Simulation summary

With PBEsol, we obtain for the Pd-Ni-Ga compound PdNi2Ga [P4/mmm] (on the lattice of PdNi2Al) a magnetic moment of 0.2 μ_B/atom.
Calculations on Sc2RuIr [Fm-3m] with TPSS yield a DOS near E_F (about ±0.2 eV) of 0.439 states/eV per atom and an average band velocity magnitude at E_F of 7.646 10⁵ m/s.
With r²SCAN, we obtain for LiMg2NTe [P4/mmm] a mass per unit volume of 4.130 g/cm³, an average nearest-neighbor distance of 2.313 angstrom, a lattice parameter a of 4.243 angstrom, a lattice parameter c of 4.402 angstrom and a mean bond length between the Mg site and its 2 nearest neighbours of 2.122 angstrom.
With HSEsol, we obtain for the Fe-Ni-Ga compound Fe5NiGa2 [I4/mmm] (remark: doubtful: the cell isn't fully relaxed) a computed band gap E_g of 0.0 eV.
With r2SCAN+D3(BJ), we obtain for CaY2SnO6 [R3] a computed smallest valence-to-conduction band gap at the same k-point of 4.536 eV.
Calculations on YTiNb2Ge2 [P4mm] with HSE06 yield a DOS near E_F (about ±0.2 eV) of 0.580 states/eV per atom.
With r²SCAN, we obtain for HgZn4Se2Te3 [R3m] (+2.4% uniaxial strain along [11-20]) a lattice parameter c of 52.27 angstrom, a mass per unit volume of 6.000 g/cm³, an average nearest-neighbor distance of 2.579 angstrom, a shortest Se nearest-neighbour distance of 2.460 angstrom, a d_max from Se to its first coordination shell of 2.645 angstrom and an average Poisson strain of -0.707 %.
With PBEsol, we obtain for the titanium platinum nickel germanide Ti2PtNiGe2 [P-4m2] a computed smallest valence-to-conduction band gap at the same k-point of 0.661 eV.
Calculations on beta-Ti3Au [Pm-3n] with r²SCAN yield an electron-phonon coupling constant λ of 0.434 and a conduction-electron mean free path at 300 K of 3.381 nm.
With CHGNet 0.3.0 (machine-learned potential), we obtain for the barium nickel phosphide BaNi2P2 [I4/mmm] (+1.2% biaxial strain in the (001) plane) an atomic volume of 19 A^3/atom.
Calculations on B5N3PAs [Imm2] (+4.5% biaxial strain in the (100) plane) with mBEEF yield an atomic volume of 9 A^3/atom.
With PBEsol, we obtain for Mg3HfTi2Ir3Al3 [Imm2] a shear modulus (VRH average) of 73.53 GPa, an E_VRH of 190.8 GPa, a highest Gamma-point phonon wavenumber of the calculated cell of 399.5 cm-1, a ΔH_mix relative to MgTiIrAl (F-43m) and MgHfIrAl (F-43m) of 2.642 meV per atom, a Poisson's ratio (Hill) of 0.297 and an isotropic aggregate V_P of 5.295 km/s.
Calculations on FrNa2AsS4 [I-42m] with r²SCAN yield an ε(0) of 7.
Calculations on the Ag-Cu compound Ag3Cu [Pmm2] with HSE06 yield a softest optical mode frequency at q = 0 (negative if unstable) of 65.28 cm-1.
With PBEsol, we obtain for the strontium tin telluride SrSn5Te6 [C2/m] a transverse elastic wave velocity in the polycrystal of 2.015 km/s and a θ_D^el of 209.7 K.
Calculations on In2Si2S3O3 [P1] (+2% uniaxial strain along [001]) with rev-vdW-DF2 yield a computed band gap E_g of 1.7 eV.